Computed values

Compound; Symmetry; Case; Functional; Remark; Result; observed
Ti₂Ni₃; Cmcm; -; r2SCAN+rVV10; -; theoretical electronic band gap 0.0 eV; -
La₂Hf₂O₅Se₂; I4/mmm; (1 0 1) surface, 4.0 Å film; HISS+SOC; -; ionisation energy 5.7 eV; -
Ge₄SiC; I4̄m2; point defect Ga_Ge (next to 2 C and 2 Ge), 1 in 20; DFT-LDA; -; substitutional energy -0.2 eV; -
tetragonal SrTiO3; I4/mcm; Ru substituting for Ti, 1 in 8; SevenNet-0 (machine-learned potential); -; substitutional energy 6.8 eV; -
Nb₃IrPt₂; P4/mmm; (1 0 1) surface, 10.9 Å film; BLYP; -; vacuum work function 3.9 eV; -
FeCoPtNi; R3m; (112̄0) surface, 6.5 Å film; HSE; -; net magnetic moment μ 1.6 μB/atom; -
PtNi₆Ge; P6̄m2; point defect Pt_Ni× (site 1 of 2), 24-atom cell, from the pure elements; r²SCAN; doubtful: it includes the strain energy of another functional's geometry; energy of formation 0.2 eV; -
TiCoAl; I4mm; (1 0 0) surface, 7.0 Å film; BEEF-vdW; -; vacuum work function 4.0 eV; -
Hf2CoSn; P21/m; (100) surface, 16.3 Å film; optB88-vdW; -; density of states within about 0.2 eV of the Fermi energy 0.783 states/eV per atom; -
pyrite-type zinc peroxide; -; point defect Al_Zn, 1 in 16; AM05; doubtful: it includes the strain energy of another functional's geometry; substitutional energy -1.9 eV; -
FeSi-type PtAl; -; point defect Mo_Al, 1 in 16; HSE; doubtful; total magnetic moment per cell 1.997 μ_B; -
In3Ga2AlAs6; Pmm2; -; HSE; -; "theoretical width of the largest electronic gap close to EF 0.946 eV; theoretical occupied-unoccupied gap 0.946 eV"; -
Sc5Ru4In; P4/mmm; (101) surface, 6.3 Å film; HSE; doubtful: it includes the strain energy of another functional's geometry; γ_surf 2.0 J m-2; -
W₂Mo₂STe₇; P3m1; -; TPSSh; -; "theoretical width of the largest electronic gap close to EF 0.583 eV; theoretical occupied-unoccupied gap 0.583 eV"; -
LiH3S2; C2/m; -; HSE06+D3; -; theoretical electronic band gap 5.2 eV; -
SnGeSeTe; P3m1; point defect Ge_Te× (site 2 of 3), 48-atom cell; GGA-PBEsol; -; theoretical occupied-unoccupied gap 0.000 eV; -
FeCo₄Ga₃; P4/mmm; -; r2SCAN+rVV10; -; "density of states within about 0.4 eV of the Fermi energy 0.352 states/eV per atom; highest spin moment of any atom 3.064 μ_B"; -
MnFe2Ni3; P4/mmm; Au substituting for Ni (site 4 of 4), 8.33% Au; GGA-PBEsol; -; "lattice parameter a 2.487 angstrom; unit cell dimension c 21.45 angstrom; average nearest-neighbor distance at the 12-coordinate dopant site 2.586 angstrom; change in cell volume per atom 3.788 %"; -
In₃Se₄; R3̄m; -; rVV10; -; density of states within about 0.4 eV of the Fermi energy 0.209 states/eV per atom; -
copper(I) tetracyanoborate; P4̄3m; point defect P_B, 1 in 4; HSE; -; "theoretical width of the largest electronic gap close to EF 4.103 eV; theoretical occupied-unoccupied gap 4.103 eV"; -
Li2TeCl6; P-31m; sheet, 3 layers; vdW-DF-cx; -; E_vac − E_CBM 4.3 eV; -
Mo₂STe₃; -; sheet; GGA-PBEsol; doubtful; ionisation energy 5.2 eV; -
TiNb2Mo6; P-1; (010) surface, 13.3 Å film; r2SCAN+SOC; doubtful: it includes the strain energy of another functional's geometry; γ_surf 2.8 J m-2; -
H3OBr; R3m; -; r2SCAN+rVV10; doubtful: it relaxed to a cell whose proportions differ from the given one's by over 8%; theoretical minimum direct energy gap 4.941 eV; -
β-platinum(IV) oxide; -; -; r²SCAN; -; formation enthalpy -0.6 eV/atom; PtO2 (phase not stated): formation enthalpy -133.3 kJ/mol
Ba2Cd2Sb3; C2/m; In substituting for Cd (site 1 of 2), 1 in 8; r²SCAN; -; substitutional energy 0.4 eV; -
EuPt₂Si₂; C2/m; point defect Sb_Si, 1 in 12; GGA-PBEsol; -; "lattice parameter a 5.629 angstrom; b-axis length 10.00 angstrom; unit cell dimension c 4.230 angstrom; average nearest-neighbor distance at the 5-coordinate dopant site 2.673 angstrom; change in cell volume per atom 2.550 %"; -
Pt₅Pd₃; R3̄m; -; rVV10; -; density of states within about 0.4 eV of the Fermi energy 1.610 states/eV per atom; -
W2Mo3S6Se4; Cm; neutral W vacancy (next to 3 S and 3 Se), 30-atom cell; HISS; -; "theoretical occupied-unoccupied gap 0.144 eV; highest spin moment of any atom 0.356 μ_B"; -
Sc₄CSb₂; I4/mmm; point defect Pb_Sb, 1 in 10; r2SCAN+SOC; -; density of states within about 0.4 eV of the Fermi energy 0.708 states/eV per atom; -
Sr₂Ag₂Ga; C2/c; -; r²SCAN; -; cell volume per atom 27 Å3/atom; -
Ba₃Sr₃Ta₂N₆; Pm; -; r²SCAN; -; average electron effective mass 0.77 m_0; -